Relaxed structures from a DFT study of these cases:
- solid Ni(hfac)2(MeCN)2; molecular crystal
- gaseous Ni(hfac)2(MeCN)2

They can include metastable forms, forms that only their symmetry keeps from distorting, and reference structures, such as a clean host or a free molecule. Many lattices were held, and may come from another functional.

The crystal (NiC14H8N2O4F12, net moment 4 μB), relaxed in rev-vdW-DF2 with the lattice free:
{"group": "Cmce", "cell": {"a": 20.552, "b": 7.034, "c": 13.84}, "sites": [["C", "8d", 0.162, 0, 0.5], ["C", "8f", 0, 0.0174, 0.2029], ["C", "8f", 0, 0.1377, 0.8651], ["C", "16g", 0.1292, 0.1114, 0.5685], ["C", "16g", 0.1693, 0.2447, 0.6339], ["F", "16g", 0.1507, 0.2277, 0.7281], ["F", "16g", 0.1582, 0.0708, 0.1072], ["F", "16g", 0.2344, 0.2143, 0.6295], ["H", "8d", 0.2149, 0, 0.5], ["H", "8f", 0, 0.1535, 0.1638], ["H", "16g", 0.0435, 0.0072, 0.2491], ["N", "8f", 0, 0.2338, 0.4176], ["Ni", "4b", 0, 0, 0.5], ["O", "16g", 0.0686, 0.1232, 0.5846]]}

A free molecule (14 C, 12 F, 8 H, 2 N, 1 Ni and 4 O atoms, net moment 2 μB), relaxed in rev-vdW-DF2:
41
pbc="F F F"
H -3.012 1.219 -3
H 3 -1.191 2.996
H -2.462 2.684 3.533
H -2.777 1.035 4.156
H -3.827 1.727 2.884
H 2.78 -1.152 -4.154
H 2.509 -2.769 -3.436
H 3.851 -1.741 -2.848
F -2.305 3.396 -3.458
F -1.597 4.186 -1.535
F -0.152 3.582 -3.077
F -4.26 -0.743 -3.176
F -4.201 -1.762 -1.233
F -2.884 -2.426 -2.863
F 2.293 -3.36 3.47
F 1.569 -4.174 1.564
F 0.136 -3.533 3.103
F 4.26 0.765 3.145
F 4.199 1.769 1.195
F 2.889 2.45 2.824
C -1.926 1.123 2.242
C 1.935 -1.152 -2.236
N -1.229 0.686 1.428
N 1.229 -0.687 -1.444
O -0.333 1.701 -1.068
O -1.56 -0.936 -0.905
O 0.331 -1.69 1.053
O 1.558 0.947 0.875
C -2.266 0.917 -2.272
C 2.257 -0.894 2.261
C -1.286 1.845 -1.886
C -2.316 -0.387 -1.756
C 1.278 -1.825 1.879
C 2.312 0.404 1.733
C -2.796 1.673 3.261
C 2.818 -1.736 -3.224
C -1.341 3.259 -2.502
C -3.428 -1.329 -2.266
C 1.325 -3.23 2.517
C 3.427 1.347 2.233
Ni -0.001 0.004 -0.012

A free molecule (14 C, 12 F, 8 H, 2 N, 1 Ni and 4 O atoms, net moment 2 μB), relaxed in rev-vdW-DF2:
41
pbc="F F F"
H -2.48 0.448 -3.642
H 2.51 -0.465 3.578
H 3.053 -2.179 -3.404
H 4.112 -2.183 -1.963
H 4.037 -0.735 -3.013
H -2.995 2.253 3.45
H -3.942 0.751 3.217
H -4.164 2.133 2.102
F -3.449 -1.668 -3.768
F -1.938 -3.077 -3.024
F -3.631 -2.5 -1.745
F 0.025 3.109 -3.551
F -1.681 3.769 -2.331
F -2.025 2.666 -4.199
F 3.457 1.662 3.715
F 1.937 3.078 3.004
F 3.601 2.496 1.69
F 2.06 -2.683 4.136
F 0.02 -3.175 3.493
F 1.736 -3.751 2.246
C 2.366 -1.04 -1.785
C -2.387 1.053 1.844
N 1.496 -0.624 -1.143
N -1.551 0.637 1.159
O -1.282 -1.224 -1.013
O -0.383 1.533 -1.283
O 1.218 1.239 1.015
O 0.327 -1.522 1.284
C -1.884 0.342 -2.741
C 1.882 -0.348 2.7
C -1.892 -0.89 -2.069
C -1.138 1.443 -2.293
C 1.863 0.893 2.046
C 1.122 -1.444 2.265
C 3.453 -1.563 -2.586
C -3.431 1.576 2.702
C -2.739 -2.036 -2.662
C -1.212 2.753 -3.106
C 2.726 2.034 2.624
C 1.239 -2.768 3.049
Ni -0.033 0.006 0.001
